a freestanding HfO2 membrane with (110) faces and 8 cation layers, derived from the tetragonal P42/nmc polymorph (indexed to lattice parameters 3.6, 3.6 and 5.2 Å, clean slab with relaxed in-plane lattice vectors, areas of the bulk-truncated slab) was studied in r²SCAN+rVV10 (remark: not checked against measurements), where its average M–O_2c bond length at the higher-vacuum-level surface equals 2.02 Å, its avg. O Bader charge (bound to 2 cations, higher-E_vac face) equals -1.26 e, its average M–O_4c bond length at the higher-vacuum-level surface equals 2.23 Å and its avg. O Bader charge (bound to 4 cations, higher-E_vac face) equals -1.33 e.

Within PBEsol on r²SCAN geometries, La migration by the vacancy mechanism in HfN [Fm-3m] (on Hf's site, paired with a vacancy of Hf, rich limits set by the pure elements or spontaneous vacancies, ignoring other compounds) (remark: the same calculation in r2SCAN missed its lab check; diffusion in real samples may be far faster) is found to have an activation energy for diffusion including vacancy formation in the hafnium-rich limit of 6.48 eV and an activation energy for diffusion including vacancy formation in the nitrogen-rich limit of 4.59 eV.

the reaction Si2H6* → 2 SiH3* on Ru/Si-terminated CsCl-type RuSi(110) precovered with 2.1 tmm per nm² (0.97 nm² cell, tmm: trimethylenemethane) was studied in harmonic transition-state theory on RPBE//rev-vdW-DF2, where its log10 of the backward rate constant in site⁻¹ s⁻¹ at 300 °C and unit coverages equals 0.2 and its log10(sr) at 300 °C, with sr the reactive sticking coefficient without blocking by the layer equals -1.3.

An ordered monolayer of the sulfonic acid C12H26O3S (R-SO3H → RSO3* + H*, R = dodecyl, H* on a surface anion) on bare rutile SnO2(110) (2-molecule cell, 3.11 molecules/nm²) was studied in optB88-vdW on rev-vdW-DF2 geometries (remark: not checked against measurements; sensitive to the slab's thickness), where its reaction energy per molecule relative to the uncoated surface and gas-phase molecules (negative = favorable) equals -4.10 eV.

the intermediate in the aqueous oxidation of the Si-Ge bond of Si(GeH3)(OH)F-GeH3 (a cluster model of SiGe) by peracetic acid (3 further explicit waters, etchant at 1 mol/L, multistep oxidation; at this point: adduct) was studied in ωB97M-V/SMD//B3LYP-D4, where its Wiberg index of the scissile Si–Ge bond to the leaving group equals 0.86, its IAO charge on the central Si atom equals 1.22 e and its leaving-germanium IAO charge equals 0.14 e.

Within r²SCAN-D4//ωB97X-D3(BJ), gas-phase ligand exchange between TaH3(CH3O)2 and SiH4 to form TaH4(CH3O) and SiH3OCH3 (remark: not checked against measurements) is found to have a H(products) − H(reactants) at 298 K of 128.2 kJ mol⁻¹.

Interstitial Os in NbC [Fm-3m] was studied in DFT-r2SCAN (remark: not checked against measurements), where its solution energy of Os relative to bulk Os equals 8.73 eV.

Within RPBE ΔSCF on r²SCAN+rVV10 geometries, a Si atom (in C3H9Si; bonded to 3 C, and to O of the surface) of the adsorbed product of the step SiMe3(NMe2) → SiMe3* + NMe2* on 0.5 ML O(3-fold hollow)/W(110)-(2×1) (surface concentration Γ = 0.88 nm⁻²) (remark: not checked against measurements; the product may have lower forms) is found to have a core-level Si 2p3/2 binding-energy shift (relative to Si bonded to N and 3 C in gaseous SiMe3(NMe2), after adding the adsorbate-free surface's work function) of 0.28 eV.